DFT results

rigid-ion Morse (force field) run on trigonal Ge1 O8 Si3 (space group P321), P321-type order, 12% pairs of dissimilar atoms finished: ΔE vs. P3 order = 1.383 meV atom⁻¹